Compound	Space group	Case	Theory	Result
Ga2AlP2Sb	P3m1	(11-20) surface, 6.1 Å film	DFT (PBE)	avg. NN distance rNN 2.417 Å; geometric slab thickness excluding atomic radii 5.021 Å; shortest interatomic distance 2.335 Å
tetragonal ScNbSi4 (scandium niobium silicide)	I4/mmm	neutral Nb monovacancy (VNb), 24-atom cell	DFT (PBE)	DOS near EF (about ±0.4 eV) 0.476 states/eV per atom